Calculated properties

post-reactive complex for Hf(CH<sub>3</sub>O)<sub>2</sub>(CH<sub>3</sub>)<sub>2</sub> + Al(CH<sub>3</sub>)<sub>3</sub> → Hf(CH<sub>3</sub>O)(CH<sub>3</sub>)<sub>3</sub> + Al(CH<sub>3</sub>O)(CH<sub>3</sub>)<sub>2</sub> (ligand exchange, gas phase), total electron spin 0 | PBE0-D3(BJ)//ωB97X-D3(BJ) (remark: not checked against measurements) | enthalpy relative to the separated reactants at 298 K -127.9 kJ mol⁻¹
zinc-blende GaAs in F-43m, Hf on Ga's site, charge 0, spin 1/2, about D2 symmetry, nucleus: As with 4 Ga at 2.45 to 2.46 Å, 6.2 Å from the atom with the most spin, mean of 4 alike | r2SCAN on HSE06 geometries (remark: another electronic state than HSE06's) | ⁷⁵As nuclear quadrupole coupling constant -2.84 MHz | net unpaired spin inside the atomic Voronoi polyhedron 0.000 electrons
clean anatase TiO<sub>2</sub>(101), C atom (in C3H9Si; bonded to 3 H and Si; one of 3 alike) of the adsorbed product of the step SiMe3(NMe2) → SiMe3* + NMe2*, coverage 0.86 × 10¹⁴ cm⁻² | PBEsol ΔSCF on r2SCAN+rVV10 geometries (remark: not checked against measurements; the product may have lower forms) | C 1s core-level shift relative to C bonded to 3 H and one Si in gas-phase SiMe3(NMe2) -0.19 eV
BiSbTe<sub>3</sub> in P2/m, Ge incorporated on the Te sublattice (GeTe), ordered alloy, site 2n, 1 × Sb + 2 × Bi at ⟨d⟩ = 3.04 Å, μ<sub>i</sub> = μ<sub>i</sub>(elemental) for every species | HSE06 (remark: an unsure finite-size correction; not checked against measurements) | midgap formation energy 1.39 eV | most stable charge state with the Fermi level at midgap -2 e | E<sub>form</sub> at the VBM (q = 0) 1.72 eV | E<sub>form</sub> at the VBM (q = -2) 2.02 eV
4H-SiC in P6<sub>3</sub>mc, Sc–Sc defect pair (ScSi–ScSi), 4H polytype, charge -1, spin 1/2, on the quasi-cubic site of Si and the quasi-cubic site of Si, about C1 symmetry, nucleus: C with 4 Si at 1.89 to 1.92 Å, 3.04 Å from the atom with the most spin | HSE06 | A<sub>iso</sub>(¹³C) 6.53 MHz | anisotropic ¹³C HFC A<sub>aniso</sub> (A∥ = A<sub>iso</sub> + 2A_aniso) 4.28 MHz | net unpaired spin inside the atomic Voronoi polyhedron 0.037 electrons | local s-channel spin population (PAW-sphere projection) 0.002 electrons | atomic p spin population ρ<sub>p</sub> (PAW sphere) 0.022 electrons
zinc-blende GaP in F-43m, Sn on P's site, charge +1, spin 1, about C3v symmetry, nucleus: Sn with 4 Ga at 2.53 to 2.65 Å, part of the defect and with the most spin | HSE06 (remark: the ground state is unsure) | net unpaired spin inside the atomic Voronoi polyhedron 0.560 electrons | atomic p spin population ρ<sub>p</sub> (PAW sphere) 0.375 electrons | atomic d spin population ρ<sub>d</sub> (PAW sphere) 0.011 electrons | f component of the site's PAW-sphere spin magnetisation 0.001 electrons
2H-MoS<sub>2</sub> in P6<sub>3</sub>/mmc, C incorporated on the S sublattice (CS), 2H polytype, at the measured lattice, charge -1, C3v symmetry, local vibrational mode: the highest of 2, 2-fold degenerate | r2SCAN | harm. freq. 590 cm^-1 | harmonic vibrational frequency ω calculated with the smaller number of displacements used for comparing DFT functionals 594 cm^-1 | harmonic wavenumber ν̃ with the defect's carbon-12 atom replaced by carbon-13 569 cm^-1
reaction AlH(N(CH3)2)2* → Al(N(CH3)2)2* + H* on Al/Ru-terminated RuAl(110) | rev-vdW-DF2 | Al–H distance in the transition state, breaking bond 2.48 Å | ν<sub>imag</sub> of the transition state (magnitude, slab frozen) 438 cm^-1 | q<sub>ads</sub>(TS), net Bader charge 0.39 e | ZPE correction to the forward barrier -0.05 eV
C in Fd-3m, Mg on C's site next to Sn on C's site, charge 0 | r2SCAN (remark: such values missed their lab check; one k-point can split like atoms by about 0.3 eV) | C 1s binding-energy shift from the defect-free crystal in the initial-state approximation (average of 3 atoms 1.8 Å from the defect center) -1.54 eV | carbon 1s initial-state chemical shift in binding energy, referenced to the perfect lattice and averaged over the 2 atoms in the lower-valued of 2 distinct sets lying 2.6 Å from the centre of the defect -0.11 eV | initial-state C 1s core-level binding energy shift relative to the pristine crystal, averaged over 3 atoms at 2.6 Å from the defect center (higher value of 2 inequivalent site types at that distance) 0.98 eV | C 1s binding-energy shift from the defect-free crystal in the initial-state approximation (average of 3 atoms 2.7 Å from the defect center) -1.74 eV | C 1s binding-energy shift from the defect-free crystal in the initial-state approximation (average of 3 atoms 3.0 Å from the defect center) 0.91 eV
Ni(dmap)2 adsorbed on Ni/Si-terminated NiSi(111) precovered with 1.3 dmap per nm², 1.54 nm² cell, dmap: 1-dimethylamino-2-propoxide | rev-vdW-DF2 | smallest bond length between Ni of the adsorbate and Si of the surface 2.13 Å | shortest Ni(adsorbate)–Ni(surface) bond length 2.65 Å | smallest bond length between O of the adsorbate and Si of the surface 1.69 Å | maximum C-C bond length within the adsorbate 1.55 Å | Ni-O bond length of the adsorbed species 2.21 Å | longest C-O bond length in the adsorbate 1.46 Å
dried amorphous SiO2, with strained, exposed Si and 1.4 free OH per nm², N atom (bonded to 2 C and Si, and to Si of the surface) of intact adsorbed SiH(NMe2)3, coverage 0.69 per nm² | r2SCAN on r2SCAN+rVV10 geometries (remark: one small patch, and a learned potential made the glass; the surface is metastable, as it has a lower form; at best metastable, as a reacted form is lower) | ground-state partial charge on N from Bader analysis -1.57 e | net Bader charge of the core-ionized nitrogen atom, core-hole charge included -1.36 e | change in adsorbate Bader electron population from the ground state to the core-hole state (overestimates electron transfer) 0.15
Sb<sub>2</sub>Te<sub>3</sub>, Sb knock-on, tetradymite, 6 × Te coordination, 140-atom box at 0 K, r2SCAN+rVV10 equilibrium lattice, recoil about 3° off [0001] and 53° off a bond, impact parameter 2.2 Å to the Te atom 4.8 Å downstream | r2SCAN molecular dynamics | peak displacement of the struck atom (4 eV recoil) 1.68 Å | peak displacement of the struck atom (4.38 eV recoil) 3.25 Å | peak displacement of the struck atom (4.8 eV recoil) 3.36 Å | peak displacement of the struck atom (5.76 eV recoil) 3.68 Å | peak displacement of the struck atom (6.91 eV recoil) 3.97 Å
SiH<sub>3</sub>N(CH<sub>3</sub>)<sub>2</sub>(ads) → SiH<sub>2</sub>N(CH<sub>3</sub>)<sub>2</sub>(ads) + H(ads) on C54 TiSi<sub>2</sub>(111) (Si termination, CH<sub>3</sub> precoverage 8.8 nm⁻²), surface cell area 1.36 nm² | harmonic transition-state theory on rev-vdW-DF2 (remark: this method missed its lab check on clean surfaces' barriers; the barrier may be far too high, as the path may not begin at the reactant's lowest pose; the surface itself rearranges; the layer rearranges into a higher form than its reference, and a lower one may exist; may include a further rebuilding of the surface; may be too fast, as any rise to the separated fragments isn't counted) | log10(reaction probability per collision from the gas) at 300 °C, site blocking by the layer ignored -11.8
a-HfSiO<sub>4</sub>, reaction Si-O + HBr → Si-Br + H-O of one molecule with one Si-O bond, at a representative 1.63 Å Si–O bond, attacked Si coordinated by 4 O, leaving O by 1 Si and 1 Hf, Si–O–Hf angle 137° | PBE0-D3(BJ) on r2SCAN+rVV10 geometries (remark: a learned potential made the glass) | calculated E<sub>g</sub> (Γ point, unreacted cell without the molecule) 6.71 eV
wurtzite-phase Al<sub>0.67</sub>Sc<sub>0.33</sub>N(0001) layer between two platinum (111) contacts held at the same potential, 8 cation planes thick, ordered alloy with zigzag chains of the rarer cation, fcc Pt strained to fit the film, abrupt single-domain model, polarized from bottom to top, with one added H atom in the layer of cation plane 6 from the bottom, one per 55 Å², neutral cell, planes counted from the interface that the polarization points away from | r2SCAN+rVV10 (remark: not checked against measurements) | energy shift of the bands in cation layer 1 upon defect formation (E<sub>F</sub> set to zero) -0.13 eV | energy shift of the bands in cation layer 2 upon defect formation (E<sub>F</sub> set to zero) -0.27 eV | energy shift of the bands in cation layer 3 upon defect formation (E<sub>F</sub> set to zero) -0.45 eV | energy shift of the bands in cation layer 4 upon defect formation (E<sub>F</sub> set to zero) -0.59 eV | energy shift of the bands in cation layer 5 upon defect formation (E<sub>F</sub> set to zero) -0.67 eV | energy shift of the bands in cation layer 6 upon defect formation (E<sub>F</sub> set to zero) -0.88 eV
β-Si<sub>3</sub>N<sub>4</sub>(0001) slab capped with 6.0 NH<sub>2</sub>/nm² and 6.0 NH/nm², etch step (*N)2SnF2 + HF(g) + H2O(g) → (*N)SnF3···*NH + H2O(g) (HF adding across the Sn-N back bond, with H2O as the proton's relay; once the site has reacted with 1 HF; Sn in place of the reacting Si atom; the site also has a dative bond to *NH2), 1.50 nm² surface cell | rev-vdW-DF2//r2SCAN+rVV10 (remark: r2SCAN+rVV10 missed its lab check on barriers; a proton is already shared or passed in the adsorbed state) | activation energy E<sub>a</sub> with respect to the adsorbed reactant state 0.75 eV
ordered In<sub>0.25</sub>Al<sub>0.75</sub>As in P-43m, Rh incorporated on the Al sublattice (RhAl), ordered alloy | r2SCAN (remark: the spin is unsure) | unpaired-electron count n<sub>unp</sub> at a net charge of +2 0.0 | unpaired-electron count n<sub>unp</sub> at a net charge of +1 1 | unpaired-electron count n<sub>unp</sub> at a net charge of -2 2 | m<sub>loc</sub>(Rh), q = -2, PAW-sphere projection 1.07 μB
Ta<sub>4</sub>N<sub>5</sub> in I4/m, interstitial F (F<sub>i</sub>) diffusion, along the migration path, F displaces a host N atom and occupies its site | PBEsol on rescaled r2SCAN geometries (remark: not checked against measurements; the barrier for three-dimensional diffusion is at rougher settings; one hop wasn't confirmed by a DFT saddle, so a barrier may be higher) | migration barrier for 3D diffusion without ZPE correction 3.93 eV | ZPE-corrected 3D migration barrier (ZPE from r2SCAN) 3.93 eV
Si(110) with a monolayer of H (one on each outermost Si atom), etch step (*Si)(*SiH)2SiI + I2(g) → (*SiH)2SiI2 + *SiI (I2 breaking the Si-Si back bond), 1.25 nm² surface cell | r2SCAN+rVV10 (remark: a ligand bridges two atoms, which the equation doesn't show; other bonds change too) | ZPE correction to ΔE<sub>rxn</sub> (product relative to separated reactants) 0.01 eV
HF-induced Si–Si bond scission in the silicon model cluster SiH(SiH<sub>3</sub>)<sub>2</sub>–SiH<sub>3</sub> in the aqueous phase, microsolvated with 1 extra H2O, 1 mol·L⁻¹ etchant, associative (via adduct) | ωB97M-V/C-PCM//B3LYP-D4 (remark: this method missed its lab check) | free energy of the pre-reaction complex with respect to the isolated reactants at 25 °C 32.1 kJ mol⁻¹ | Gibbs energy of activation for TS1 measured from the separated reactants (Si-F formation and H transfer, 25 °C) 183.2 kJ mol⁻¹ | ΔG(INT) vs. separated reactants (adduct, 25 °C) 176.3 kJ mol⁻¹ | Gibbs energy ΔG of the second TS (silicon–silicon bond cleavage and hydrogen transfer) relative to the separate reactants at 25 °C 187.0 kJ mol⁻¹ | Gibbs energy ΔG of the post-reactive complex relative to the reactants at infinite separation (25 °C) -46.1 kJ mol⁻¹
amorphous gallium-zinc oxide (1:2 Ga:Zn), O atom (bonded to 1 Ga and 2 Zn; to 1 Ga and 3 Zn without the defect; 2.80 Å from the defect) at an O vacancy holding one H (charge +1; as H on metal; the missing O was bonded to 4 Zn; nearest metals Zn at 1.7 Å, Zn at 2.0 Å, Zn at 2.2 Å, Zn at 2.7 Å and Zn at 3.2 Å) | r2SCAN (remark: such values missed their lab check; a learned potential made the glass) | C_Q(¹⁷O) 5.89 MHz | η<sub>Q</sub> 0.71
adsorbed CH<sub>3</sub>OH on the Mo–Si-terminated t-MoSi<sub>2</sub>(110) surface (t = tetragonal) | optB88-vdW//rev-vdW-DF2 (remark: the same calculation in rev-vdW-DF2 missed its lab check on binding energies) | ΔG of adsorption at 200 °C and a pressure of 10 Pa, harmonic adsorbate model 0.30 eV | ΔG of adsorption at 300 °C and a pressure of 10 Pa, harmonic adsorbate model 0.53 eV | ΔG of adsorption at 400 °C and a pressure of 10 Pa, harmonic adsorbate model 0.76 eV
B1-phase AlN with B occupying 8.33% and Gd occupying 8.33% of cation sites, unstressed, disorder represented by a single Al<sub>40</sub>B<sub>4</sub>Gd<sub>4</sub>N<sub>48</sub> quasirandom cell | HSE06 on r2SCAN+rVV10 geometries (remark: not checked against measurements; 4f levels left out) | valence band edge relative to the wurtzite VBM, with levels aligned at the anions 0.38 eV | ΔCBM vs. wurtzite, anion alignment -0.26 eV
bare bixbyite-type Y<sub>2</sub>O<sub>3</sub>(111), reaction Y* + 3 HCl(g) + 2 CH3CN(g) → Y vacancy holding 3 H + YCl3(CH3CN)2(g) at a top Y atom (originally bonded to 5 O), 1.94 nm² surface cell | HSE06-D3(BJ)//r2SCAN+rVV10 (remark: not checked against measurements) | ΔE<sub>rxn</sub> per atom removed (overall reaction) -2.40 eV
GaN in the flat-layer P6_3/mmc-type hexagonal structure (planarity imposed), with Ca on 16.7% and Zr on 16.7% of cation sites, epitaxially strained to the (0001) plane of the wurtzite phase at -2% biaxial strain, single Ga<sub>32</sub>Ca<sub>8</sub>Zr<sub>8</sub>N<sub>48</sub> SQS | r2SCAN+rVV10 (remark: not checked against measurements) | energy difference from the wurtzite film, E − E<sub>film</sub>(wurtzite) 406.1 meV per formula unit
amorphous InGaZnO_x (In/Ga/Zn molar ratio 2/1/2), Ga atom (bonded to 5 O at 1.85 to 2.17 Å), undefected host, quenched structure no. 5 | HSE06 on r2SCAN geometries (remark: such values missed their lab check; a learned potential made the glass) | ⁷¹Ga NMR quadrupolar coupling parameter C_Q -18.1 MHz
amorphous gallium-zinc oxide (2:1 Ga:Zn), Ga atom (bonded to 4 O at 1.80 to 1.91 Å), undefected host, quenched structure no. 4 | HSE06 on r2SCAN geometries (remark: such values missed their lab check; a learned potential made the glass) | ⁷¹Ga NMR quadrupolar coupling parameter C_Q 17.9 MHz
self-supported h-BN sheet one atomic layer thick, one impact of a neutral 35 eV Ar atom, normal incidence, aimed 0.1 Å from the highest B atom, on a line passing 0.10 Å from an B at the top and 1.38 Å from an N at the top, slab at 0 K, depths below the host's highest atom, negative above it | r2SCAN molecular dynamics (remark: one trajectory, not a mean) | total kinetic energy of the slab atoms after 65.9 fs 14.99 eV | total kinetic energy of the slab atoms after 107.3 fs 17.48 eV | total kinetic energy of the slab atoms after 134.6 fs 18.06 eV | total kinetic energy of the slab atoms after 175.6 fs 15.46 eV | total kinetic energy of the slab atoms after 255.8 fs 14.82 eV
antipolar orthorhombic (Pbca) HfO2 with Y on 3.12% of the cation sites and V on 3.12% of the cation sites, stress-free, one quasi-random Hf30YVO64 cell | HSE06 on r2SCAN+rVV10 geometries (remark: not checked against measurements) | calculated band gap (counting any defect levels) 3.10 eV
perovskite (BaTiO<sub>3</sub>)_8 containing 1 Ba-site Ca and 1 Ti-site Hf, one SQS supercell relaxed to zero stress, R3m symmetry, a<sub>pc</sub> ≤ b<sub>pc</sub> ≤ c<sub>pc</sub>, monodomain, fixed-strain response at T = 0 K | r2SCAN+rVV10 with PBEsol's Born charges and ε∞ (remark: this method missed its lab check; the cell is polar, so this may be a frozen ferroelectric's response) | orientationally averaged static dielectric constant 49.9 | zero-frequency relative permittivity along a 49.9 | total (electronic + ionic) dielectric constant along b 49.9 | c-axis static κ 49.9
amorphous InGaZnO_x (In/Ga/Zn molar ratio 1/3/6), O atom (bonded to 2 Ga and 1 Zn; 2.40 Å from the defect) at an O vacancy holding one H (charge +1; as H on metal; the missing O was bonded to 1 Ga and 3 Zn; nearest metals Ga at 1.7 Å, Zn at 2.0 Å, Zn at 2.1 Å, Zn at 2.6 Å and Zn at 3.4 Å) | HSE06 on r2SCAN geometries (remark: such values missed their lab check; a learned potential made the glass) | C_Q(¹⁷O) 4.74 MHz
clean (110) surface of molybdenum, band of the umbrella of CH3 bonded to Al (one mode per cell) at the reacting site after the step AlMe2(OiPr) → AlMe(OiPr)* + Me*, cell area 1.1 nm² | PBEsol (remark: such values missed their lab check in r2SCAN+rVV10; the product may have lower forms) | harm. freq. 1131 cm^-1